{"compound": "Ge(111) surface with H termination", "system": "reaction Ge2H6(g) + H* → GeH3* + GeH4(g) (exchange with a surface group; the molecule's Ge atom gives one of its own H atoms to the leaving group, and takes the surface's) at a surface Ge atom, 1.25 nm² surface cell", "method": "HSE06-D3(BJ)//r²SCAN+rVV10", "remark": "not checked against measurements; the saddle covers only part of the step", "activation barrier relative to the adsorbed state [eV]": 1.55, "ΔETS with reactants at infinite separation as reference [eV]": 1.18, "reverse activation energy from the adsorbed products [eV]": 1.80, "ΔE‡_overall, largest rise from any state to a subsequent one, desorption step included [eV]": 1.55}
{"compound": "amorphous HfO2 with 6.7 OH per nm²", "system": "reaction O-[C4H12NSi]* + Ru(EtCp)2 → O-Ru(EtCp)* + [C4H12NSi]EtCp (Ru(EtCp)2 = bis(ethylcyclopentadienyl)ruthenium) at a full inhibitor layer of bis(dimethylamino)dimethylsilane (bound by SiMe2(NMe2)2 + H* → SiC4H12N* + C2H7N; 1.7 per nm²), less one molecule per cell,, 1.19 nm² cell", "method": "r²SCAN+rVV10", "remark": "not checked against measurements; a higher saddle may lie on the way; an unconfirmed saddle; one patch of a glass that a learned potential made; other bonds change too", "activation energy from the adsorbed state [eV]": 3.86}
{"compound": "(101) face of α-cristobalite (SiO2) bearing 4.9 single silanol groups per square nanometer", "system": "reaction O-H* + HfCl4 → O-HfCl3* + HCl, 1.63 nm² supercell", "method": "HSE06-D3(BJ)//r²SCAN+rVV10", "remark": "r2SCAN+rVV10 missed its lab check on barriers; a higher saddle may lie on the way", "activation energy from the adsorbed state [eV]": 0.31, "ΔE‡ relative to the separated reactants [eV]": -0.91}
{"compound": "H/Si(100)-(2×1) at one H per dimer atom", "system": "reaction PH3 → PH2* + H* (opening one of the surface's Si-Si bonds), 1.18 nm² supercell", "method": "ωB97M-V//r²SCAN+rVV10", "remark": "r2SCAN+rVV10 missed its lab check on barriers", "activation energy from the adsorbed state [eV]": 1.81, "ΔE‡ relative to the separated reactants [eV]": 1.52}